Calculated properties

bare Ir(111), ordered monolayer of the phosphonic acid C10H6F17O3P (R-PO(OH)2 → RPO3H* + ½ H2, R = 1H,1H,2H,2H-perfluorodecyl), 2.24 molecules per nm², 1 per cell / rev-vdW-DF2 (remark: not checked against measurements; a thicker slab probably binds a little more strongly) / reaction energy per molecule (from the uncoated surface and the gas, negative if favourable): -1.59 eV / reaction energy per area (from the uncoated surface and the gas, negative if favourable): -3.6 eV/nm²
bare Pt(111), ordered monolayer of the thiol C12H23F3S (R-SH → RS* + ½ H2, R = 12,12,12-trifluorododecyl), 5 molecules per nm², 1 per cell / optB88-vdW on rev-vdW-DF2 geometries (remark: not checked against measurements) / reaction energy per molecule (from the uncoated surface and the gas, negative if favourable): -2.71 eV
unmodified GaN (10-10) surface, ordered monolayer of the phosphonic acid C11H23O3P (R-PO(OH)2 → RPO3H* + H*, R = undec-10-enyl, H* on a surface anion), molecular coverage 4.06 nm⁻², 2 per periodic cell / BEEF-vdW on rev-vdW-DF2 geometries (remark: not checked against measurements; protons moved, so the layer isn't quite the equation's product) / reaction energy per molecule (from the uncoated surface and the gas, negative if favourable): -4.61 eV